Crystal, System, Functional, Remark, Ga 2p XPS binding energy shift vs. the mean over Ga atoms in the defect-free film [eV]
amorphous InGaZnO4, "Ga atom (neighbours O at 1.83, 1.85, 1.86 and 1.87 Å; nearest metal Zn at 2.88 Å; 3.97 Å from the defect) at interstitial H (charge +1; as a hydroxyl; nearest metals In at 2.6 Å, Ga at 2.7 Å, Zn at 2.7 Å, Zn at 2.8 Å and Ga at 3.0 Å)", HSE06 ΔSCF on r2SCAN geometries, "not checked against measurements; a learned potential made the glass; without the cell's charged background, about 0.2 eV higher per unit of positive charge", -0.16